Simulation summary

* ScVSi [P4/nmm]: r2SCAN+rVV10 V/N 16.5 Å³/atom
* Zr3TaC2N2 [#166]: DFT-r2SCAN bulk elastic modulus 271 GPa
* BaHgO2 (barium mercury oxide) [#166]: DFT-r2SCAN magnetic moment 0.00 μ_B/atom
* Bi2Si2O7 [#12], start: r²SCAN: G0W0 from r2SCAN min. Eg^dir (G0W0, r2SCAN start) 4.32 eV, offset of the smallest direct gap above the band gap in G0W0 starting from r2SCAN 0.06 eV
* Ti3NbAl2 [P-3m1], (01-11) surface: DFT-r2SCAN specific surface energy 2.31 J/m^2
* Y2AlVO6 (yttrium aluminum vanadium oxide) [#14]: DFT-r2SCAN (remark: the magnetic order is undecided) magnetic moment 0.20 μ_B/atom
* MgGeP2 [I-42d]: DFT-HSE06 theoretical electronic band gap 2.11 eV; vs lab value: MgGeP2 (sphalerite, F-43m): band gap = 2.0 eV
* Sr2FeTaO6 [P21/c], (11-3) surface: r2SCAN+U specific surface energy 1.32 J/m^2
* BaLaAuS3 [Cmcm]: r2SCAN+rVV10 magnetic moment 0.00 μ_B/atom
* BiScS3 (bismuth scandium sulfide) [#161], (11-26) surface plane: r2SCAN+rVV10 specific surface energy 0.71 J/m^2
* Ca2Ir2O7 [Fd-3m]: r2SCAN+rVV10 bulk elastic modulus 180 GPa
* Sr-Au-Al compound Sr3Au3Al2 [#63], (001) surface plane: the study of adsorption in HSE06+D4 (starting from r2SCAN's structures) HSE06-D4 adsorption energy of COOH -2.01 eV, HSE06-D4 adsorption energy of HCOO -3.27 eV, HSE06+D4 adsorption energy difference (COOH minus HCOO) 1.263 eV
* BaCu2GeS4 [P3121], (10-12) surface: DFT-r2SCAN ionization potential 4.96 eV
* Mo-Rh compound MoRh3 [#221]: DFT-r2SCAN theoretical density 11.96 g cm⁻³, cohesion energy 5.68 eV atom⁻¹, total DOS at the Fermi energy 0.91 per eV per atom
* Ba4AlSi3 (barium aluminum silicide) [#25]: DFT-r2SCAN bulk elastic modulus 31 GPa
* Cu2MgGeTe4 [I-42m]: derived from HSE06, and from the study of doping limits (r2SCAN+rVV10, against HSE06's band edges) energy span from the hole-doping limit to the electron-doping limit 0.47 eV